Computed values

Compound & Case & Method & Remark & Result \\
\hline
Si(110) slab with a single H atom adsorbed on every top-layer atom & band of the bend of SiH bonded to three Si (10 modes per cell) at the reacting site before the step Si-H* + MoO2Cl2 → Si-MoO2Cl* + HCl, cell covering 1.3 square nanometres & r²SCAN+rVV10 & - & harmonic wavenumber of the band's lowest mode 608 cm-1; harmonic wavenumber of the band's highest mode 647 cm-1 \\
Ge(100)-(2×1), with one H on each dimer atom & band of the antisymmetric C-H stretch of CH3 bonded to N (2 modes per cell) at the reacting site after the step Ge-H* + SiMe3(NMe2) → Ge-NMe2* + SiHMe3, 1.3 nm² cell & r²SCAN+rVV10 & the product may have lower forms & harmonic wavenumber of the band's lowest mode 3054 cm-1; harmonic wavenumber of the band's highest mode 3079 cm-1; harmonic wavenumber (as seen by a field normal to the surface) 3059 cm-1; harmonic wavenumber (as seen by a field parallel to the surface) 3070 cm-1 \\
NH$_2$/NH-terminated β-Si$_3$N$_4$(0001) (6.0 NH$_2$ nm⁻², 6.0 NH nm⁻²) & band of the C-H stretch of CH2 bonded to C and N (the lower in wavenumber of 2 such; 4 modes per cell) at the reacting site after the step N-H* + Hf(NEtMe)4 → N-Hf(NEtMe)3* + HNEtMe, cell covering 1.5 square nanometres & r²SCAN+rVV10 & such values missed their lab check in r2SCAN+rVV10; the product may have lower forms & harmonic wavenumber of the band's lowest mode 2861 cm-1; harmonic wavenumber of the band's highest mode 2907 cm-1 \\
hydroxylated α-Al$_2$O$_3$(0001) surface with 15.3 bridging OH groups per nm² & band of the O-H stretch of weakly hydrogen-bonded OH bonded to two Al (2 modes per cell) at the reacting site after the step O-H* + O-MoF5* → (O)2MoF4* + HF (earlier: MoF6 binds at O-H and loses F as HF), cell covering 1.4 square nanometres & r²SCAN+rVV10 & such values missed their lab check in r2SCAN+rVV10; the product may have lower forms & harmonic wavenumber of the band's lowest mode 3790 cm-1; harmonic wavenumber of the band's highest mode 3803 cm-1 \\
hydroxylated (010) face of β-phase Ga$_2$O$_3$ with singly coordinated OH at 5.8 nm⁻² and bridging OH at 5.8 nm⁻² & band of the bend of OH bonded to two Ga (the 2nd highest in wavenumber of 6 such; 4 modes per cell), cell covering 1.4 square nanometres & r²SCAN+rVV10 & such values missed their lab check in r2SCAN+rVV10; noisy force constants & harmonic wavenumber of the band's lowest mode 1160 cm-1; harmonic wavenumber of the band's highest mode 1187 cm-1; harmonic wavenumber (as seen by a field normal to the surface) 1182 cm-1; harmonic wavenumber (as seen by a field parallel to the surface) 1165 cm-1 \\
a-SiO$_2$ surface at a coverage of 4.1 F atoms per nm² & band of the Si-F stretch of F bonded to Si (mixed with the motion of the slab's own bonds; 4 modes per cell), cell covering 1.5 square nanometres & r²SCAN+rVV10 & such values missed their lab check in r2SCAN+rVV10; one small patch, and a learned potential made the glass & harmonic wavenumber of the band's lowest mode 952 cm-1; harmonic wavenumber of the band's highest mode 986 cm-1; harmonic wavenumber (as seen by a field normal to the surface) 973 cm-1; harmonic wavenumber (as seen by a field parallel to the surface) 957 cm-1 \\
m-HfO$_2$($\bar{1}$11) surface without adsorbates & band of the umbrella of CH3 bonded to N (mixed with the antisymmetric deformation of CH3 bonded to N; 2 modes per cell) at the reacting site after the step SiMe3(NMe2) → SiMe3* + NMe2*, cell covering 1.3 square nanometres & r²SCAN+rVV10 & such values missed their lab check in r2SCAN+rVV10; the product may have lower forms & harmonic wavenumber of the band's lowest mode 1424 cm-1; harmonic wavenumber of the band's highest mode 1448 cm-1 \\
TiN(111), with a full layer of O in the places of the next N & band of the symmetric Ti-O stretch of O bonded to three Ti (mixed with the motion of the slab's own bonds; the 2nd highest in wavenumber of 3 such; 11 modes per cell), cell covering 0.9 square nanometres & r²SCAN+rVV10 & such values missed their lab check in r2SCAN+rVV10; an idealized termination & harmonic wavenumber of the band's lowest mode 526 cm-1; harmonic wavenumber of the band's highest mode 560 cm-1 \\
(0001) face of 4H-SiC with each surface silicon capped by a single OH group & band of the rock of CH3 bonded to Si (mixed with the Si-O stretch of OH bonded to Si; the highest in wavenumber of 3 such; 4 modes per cell) at the reacting site after the step O-H* + SiMe3(NMe2) → O-SiMe3* + HNMe2, cell covering 1.0 square nanometres & r²SCAN+rVV10 & an idealized termination; the product may have lower forms & harmonic wavenumber of the band's lowest mode 836 cm-1; harmonic wavenumber of the band's highest mode 876 cm-1; harmonic wavenumber (as seen by a field normal to the surface) 872 cm-1; harmonic wavenumber (as seen by a field parallel to the surface) 855 cm-1 \\
pristine Ru(0001) & band of the C-H stretch of CH3 bonded to N (the 2nd highest in wavenumber of 5 such; 4 modes per cell) at the reacting site after the step Hf(NMe2)4 → Hf(NMe2)3* + NMe2*, cell covering 1.0 square nanometres & r²SCAN+rVV10 & such values missed their lab check in r2SCAN+rVV10; the product may have lower forms & harmonic wavenumber of the band's lowest mode 2944 cm-1; harmonic wavenumber of the band's highest mode 2969 cm-1 \\